First-principles data

GaNiV4C2 (P-6m2, #187) by MS1 -> DOS within ~0.2 eV of EF 0.525 states/eV per atom
CuYTeS (Cm, #8) by HSE12 -> orientationally averaged effective hole mass (harmonic average) 0.339 mₑ, excess enthalpy over a mechanical mixture of P3m1 YCuS2 and P3m1 YCuTe2 36.26 meV per atom
Ga2Cu2SeS3 (C2, #5) by B3LYP -> calculated Eg 2.22 eV [lab value: CuGaS1.5Se0.5 (alloy, I-42d): optical gap = 2.14 eV (absorption)]
BaPbF6 (R-3m), on the lattice of BaSnF6 by HLE16 -> calculated Eg 3.69 eV
InSiS3 (P-31m) by rVV10 -> ΔHf -0.68 eV atom⁻¹
PdRb2Cl3Br (Amm2, #38) by DFT-HSE06 -> maximum zone-centre vibrational frequency of the computational cell 321.7 cm^-1
IrLaAs (I4_1md, #109), -2% equibiaxial strain in (100) by PET-MAD-S 1.6 (machine-learned potential) -> lowest optical phonon frequency at Γ (imaginary shown as negative) 24.64 cm^-1
YNiZn4 (R3m), on the lattice of YPdZn4 by PBEsol+DMFT -> calculated Eg 0.00 eV